sinoite (Si2N2O), Si vacancy (VSi), spin-polarized, total moment 1 μB at charge state -1 and 0 μB at charge state -2, not the lowest-energy structure but a metastable one at charge state -2; DD-r2SCAN (remark: one charge is never the lowest (negative U)); (−/2−) thermodynamic transition level above the valence band edge 3.49 eV; (−/2−) thermodynamic transition level below the conduction band edge 4.55 eV
zinc-blende Ge0.5Si0.5, Y on the Ge site (YGe); r2SCAN with HSE06 band edges (remark: not converged with the cell's size; less sure for a partly filled d or f shell; this method missed its lab check); (0/−) thermodynamic transition level above the valence band edge 0.32 eV; (0/−) thermodynamic transition level below the conduction band edge 0.77 eV
interstitial Mo in a-SiN:H with 20 at.% H, averaged over the lowest-energy site in each cell; DD-PBE0 on r2SCAN geometries (remark: not checked against measurements; the glass is a bond-switching model; this method may prefer other sites); (+/0) thermodynamic transition level above the valence band edge 3.44 eV
ZnGaInO4 (space group No. 10), Os on the Ga site (OsGa), ordered cations, ground-state configuration in each charge state; r²SCAN (remark: the spin is unsure; not checked against measurements); (2+/+) thermodynamic transition level above the valence band edge 1.22 eV; pressure coefficient of the energy separation from the VBM up to the (+2/+1) level -22 meV/GPa; linear pressure coefficient of E_CBM − ε(+2/+1) 41 meV/GPa